When the (101) face of ZrGeSb (P4/nmm, #129) is calculated with DFT (r2SCAN) (remark: on (101), with the saddle 0.77 eV below the gas), the barrier to splitting gaseous H2O in r2SCAN is 0.00 eV.

We ran DFT (r2SCAN) on ZrPt₂Cu (Pmmn, #59) and found that its volume is 15.7 Å³/atom.

Experimentally, ZrF4 (C2/c) has a density of 4.66 g/cm³ (X-ray) and a cohesive energy of 5.85 eV per atom (heats of formation). When ZrF₄ (I4/mmm, #139) is calculated with r2SCAN+rVV10, the density is 4.22 g/cm³, the energy above competing phases is 140 meV/atom and the cohesive energy is 5.85 eV/atom.

When the neutral V_O defect in Ba₄Dy₂Cu₆NiO₁₅ (Cmmm, #65) (at the O-rich extreme) is calculated with DFT (r2SCAN), the defect formation energy is 1.57 eV.

When PdSnSe₂ (Pmn2₁, #31) is calculated with DFT (r2SCAN), the density is 7.21 g/cm³, the energy above competing phases is 39 meV/atom, the cohesive energy is 3.52 eV/atom and the states at Fermi level is 0.23 per eV per atom.

We ran revTPSS on Ni₅Ge₃ (C2/c, #15) and found that its density is 8.92 g/cm³ and its states at Fermi level is 0.61 per eV per atom.

We ran DFT (r2SCAN) on Hf5Sn2 (R-3m) and found that its shear modulus is 37 GPa and its Young's modulus is 100 GPa.

When the neutral V_O defect in Ca₅MnO₆ (C2/m, #12) is calculated with r2SCANh, the change of the net moment by a vacancy is 0.00 μB.

When langasite-type La₃Ga₅HfO₁₄ is calculated with hybrid DFT (HSE06), the calculated least direct gap is 5.61 eV.

When Sc₈N₅ (R3̄m, #166) is calculated with DFT (r2SCAN), the net moment is 0.00 μB/atom.

We ran HSEsol on Al2SnO4 (Ama2) and found that its net moment is 0.00 μB/atom.

We ran hybrid DFT (HSE06) on LuOI (P4/nmm, #129) and found that its calculated band gap is 4.22 eV.

We ran hybrid DFT (HSE06) on Zn₂AsN₃ (Cmc2₁, #36) and found that its volume is 11.5 Å³/atom.

Experimentally, FeAs2 (Pnnm) has a formation enthalpy of -44 kJ/mol (orthorhombic). When FeAs2 (Pnnm) is calculated with DFT (r2SCAN), the energy of formation is -0.13 eV/atom.

When TaRu3 (P-6m2) is calculated with DFT (r2SCAN), the mean energy of a set of vacancies is 1.09 eV.

When ScZr2Sb (Cmcm) is calculated with DFT (r2SCAN), the energy of formation is -0.63 eV/atom.

We ran DFT (r2SCAN) on Ir₄AgB₃ (Pmmm, #47) and found that its calculated band gap is 0.00 eV.

When the Clᵢ defect in CuGe₁₂Si₁₆P₃ (P1, #1) is calculated with the study of a defect (r2SCAN, against HSE06's band edges), the defect's formation energy in mid-gap, under the growth that favours it is 3.18 eV and the interstitial's formation energy in mid-gap, from its element is 1.37 eV.

We ran DD-r2SCANH with spin-orbit coupling on La₃MgAlS₇ (P6₃, #173) and found that its excess of the least direct gap over the band gap by DD-r2SCANH is 0.29 eV.

We ran DFT (r2SCAN) on Pd₆S (P4/mmm, #123) and found that its calculated band gap is 0.00 eV.

We ran r2SCAN+rVV10 on Ag₈ZrTe₆ (R3̄, #148) and found that its net moment is 0.00 μB/atom.

When the Oᵢ defect in Sc₂AsS (R3̄m, #166) is calculated with DFT (r2SCAN), the binding energy of one added O atom is 3.20 eV, the volume that one added O atom takes up is 13.2 Å³ and the change of the cell's net moment with one O atom added is 0.00 μB.

When GaAlP₂ (P4̄m2, #115) is calculated with r2SCAN+rVV10, the volume is 20.3 Å³/atom.

When the (20-21) surface of AlTi4N3 (P63/mmc) is calculated with DFT-PBEsol, the surface energy is 2.42 J/m2.